Calculated properties

We ran DFT-PBE on LaZn (Pm-3m, #221) and found that its DOS within ~0.2 eV of EF is 1.070 states/eV per atom and its mean Fermi velocity ⟨vF⟩ is 3.928 10⁵ m/s. We ran DFT-r2SCAN on hcp Zn (P6_3/mmc, #194) and found that its DOS within ~0.2 eV of EF is 0.176 states/eV per atom and its mean Fermi velocity ⟨vF⟩ is 15.42 10⁵ m/s.